Calculated properties

When a 2D form of BiSbSeTe2 (space group R3m, no. 160) (1 layer thick) is calculated with HSE06@PBE, the theoretical Eg is 1.13 eV.

When a neutral Ti-site vacancy (VTi) in TiSiC2 (space group R3m, no. 160) (28-atom cell, chemical potentials of the pure elements) is calculated with PBEsol, the energy of formation is 7.73 eV.

When In2Ga3AlN6 (space group P3m1, no. 156) is calculated with LDA (remark: doubtful: it includes the strain energy of another functional's geometry), the formation energy from the elements is -0.83 eV per atom.

When an In dopant on a Ge site (InGe) in NaLiGeTeO6 (space group R3, no. 146) (1/4 substitution) is calculated with r2SCAN, the cell parameter a is 5.144 Å, the unit-cell parameter c is 15.39 Å, the average distance from the dopant site to its 6 nearest neighbors is 2.139 Å and the volume change per atom is 3.132 %.